Computed values

formula & space group & functional & remark & result \\
\hline
WPtS4 & P-6m2 & PBE+D3(BJ) & - & mean atomic volume 18.0 A^3/atom \\
Ba-Mg compound BaMg4 & I4/mmm & PET-OMat-S (machine-learned potential) & without LO-TO splitting & maximum zone-center phonon frequency (no LO-TO splitting) 209 cm-1 \\